DFT results

When antisite mixing between the sublattices of purple plague (AuAl2) (Fm-3m, no. 225) (long-range order parameter 0.74, where 1 is ordered and 0 random) is calculated with GGA-PBEsol, the shortest Au–Au distance is 2.73 Å, the shortest Au–Al distance is 2.46 Å and the shortest Al–Al distance is 2.60 Å.